* gaseous TiCl3(NH2), name: amidotrichlorotitanium: B2GP-PLYP-D3(BJ)//ωB97X-D3(BJ) (remark: not checked against measurements) vertical ionization potential 10.44 eV, adiabatic ionisation potential (AIP) 9.76 eV, vertical electron affinity (VEA) 1.52 eV, adiabatic electron affinity EA_ad 2.06 eV, anion VDE 2.46 eV
* reaction cyclo[C(CH2CH3)CH2CH2CHCH]* → EtCpH* + H* on Rh(211), EtCpH: 1-ethylcyclopentadiene: rev-vdW-DF2 (remark: this method missed its lab check) activation barrier relative to the adsorbed reactant 0.18 eV
* bare NiAl(110), surface Al atom (bonded to 6 Ni and 4 Al, and to Br of the adsorbate; 0.1 Å above the adsorbate-free surface's top heavy atom; one of 4 alike) beside intact adsorbed TiBr4, coverage 1.08 per nm²: PBEsol ΔSCF on r2SCAN+rVV10 geometries (remark: its lab check passed, but had no case like this) Al 2p3/2 binding energy shift relative to the substrate peak 0.35 eV
* CsCl-type RuAl Σ3 (112)[1-10] symmetric tilt boundary with Al replacing Ru, solute coverage of 1.15 nm⁻²: RPBE (remark: not checked against measurements) E_seg (best site, relative to the matching site in bulk RuAl, negative if bound) -0.64 eV
* polar Pca2₁ ZrO2 with cation-site fractions of 3.12% Ga and 3.12% Ta, cell and ions relaxed to zero stress, single Zr30GaTaO64 SQS cell: HSE (remark: not checked against measurements) cell parameter a 5.272 Å, unit-cell edge b 5.045 Å, lattice constant c 5.073 Å
* Si(100)-(2×1) with two H atoms per dimer, one at each end, C atom (in C7H7O; bonded to H and 2 C; one of 5 alike) of reacted benzaldehyde (turned into C7H7O (with H from the slab, on Si)), areal coverage of 0.85 per square nanometer: PBEsol ΔSCF on r2SCAN+rVV10 geometries (remark: not checked against measurements; other products may be lower) core-level C 1s binding-energy shift (relative to C bonded to H and 2 C in gaseous benzaldehyde, 1.39 and 1.39 Å from its heavy neighbours) -1.72 eV
* V2N [P-31m], Cu substitutional on vanadium: r²SCAN (remark: not checked against measurements) Cu impurity formation energy, referenced to bulk Cu and bulk V 2.76 eV
* 4H-SiC (space group P6₃mc) with 1.56% of the Si atoms replaced by Al (7.6×10²⁰ cm⁻³), ordered neutral h-site dopants, 4 C neighbors, undoped-host lattice (r2SCAN), site sym. 3m, w/o SOC: LAK on r2SCAN geometries (remark: the same calculation in HSE06 missed its lab check; another form is close in energy, and other methods may prefer it) computed ΔEg (undoped host, same hole density, jellium background) 0.020 eV, optical mass of the pristine host at the same hole density with compensating jellium 1.09 mₑ, unscreened free-carrier plasma energy of the dopant-free host under p-type jellium doping to the same carrier concentration 0.977 eV
* gaseous AsO2F⁻, doublet, anion of: fluorodioxoarsenic: ωB97X-D3(BJ) zero-point energy 0.199 eV
* elementary step Ir(CH2CHCH2)(CO)3* → Ir(CH2CHCH2)(CO)2* + CO* on IrAl(110) with mixed Al/Ir termination: harmonic transition-state theory on rev-vdW-DF2 (remark: this method missed its lab check on barriers) log10 k_fwd (s⁻¹) at 200 °C 7.7, log10 k_fwd (s⁻¹) at 300 °C 8.6, log10 k_fwd (s⁻¹) at 400 °C 9.2, log10 of the reverse rate constant in s⁻¹ at 300 °C, per site at unit coverages 0.4, log10 of the reactive sticking probability at 300 °C 0.0
* Na2CdPb [F-43m], DFT-r2SCAN optimised crystal structure: PBEsol + Boltzmann transport with a constant relaxation time (remark: the same calculation in r2SCAN missed its lab check on Hall coefficients for a constant mean free path) normal Hall coefficient at 295 K (low field, negative for n-type conduction) -22.4 ×10⁻¹⁰ m³/C
* fluorinated wurtzite ZnO(10-10), with 11.9 F per nm², reaction Zn(N2H4)* + N2H4(g) → Zn(N2H4)2* at a top Zn atom (originally bonded to 4 F and 1 O), 1.34 nm² cell: ωB97M-V//r2SCAN+rVV10 (remark: not checked against measurements; a state may be metastable; the surface is metastable, as it has a lower form) ΔE of ligand uptake -1.56 eV